Crystal & Method & Shortest bond from adsorbate Ta to surface N [Å] & Shortest bond from adsorbate Ta to surface Ta [Å] & Shortest bond from adsorbate N to surface Ta [Å] & Longest Ta-N bond length within the adsorbate [Å] & Longest C-N bond length within the adsorbate [Å] \\
\hline
Ta(N(CH3)2)3(NH3) adsorbed on N-terminated ε-TaN(10-11) & rev-vdW-DF2 & 2.37 & 2.91 & 2.19 & 2.37 & 1.49 \\